Simulation summary

SiO2 on Si(001), Si dangling bond (backed by three Si, a centre of the Pb family) near the interface, 0.9 Å into the Si from interface 1, total charge 0, reaction: Si-H + HF → Si-F + H2; r2SCAN+rVV10 (remark: one path at one site in one model; not checked against measurements); forward activation energy: 1.42 eV; barrier height for the reverse reaction: 2.23 eV; reaction energy (negative = exothermic): -0.82 eV
a Si dangling bond (backed by two Si and one O) near the interface of HfO2 on Si(001), 0.4 Å into the Si from interface 1, the upper (001) face of Si against HfO2, total charge 0, reaction: Si-H + HF → Si-F + H2; RPBE (remark: one path at one site in one model; not checked against measurements); forward activation energy: 0.58 eV; barrier height for the reverse reaction: 1.55 eV; reaction energy (negative = exothermic): -0.97 eV
V_O near the interfaces of a HfO2/SiO2 bilayer on Si(110), 0.5 Å into the amorphous SiO2 from interface 1, the upper (110) face of Si against SiO2, total charge 0, reaction: Si-Si + HF → Si-F + H-Si; r2SCAN (remark: one path at one site in one model; not checked against measurements); forward activation energy: 0.22 eV; barrier height for the reverse reaction: 2.56 eV; reaction energy (negative = exothermic): -2.33 eV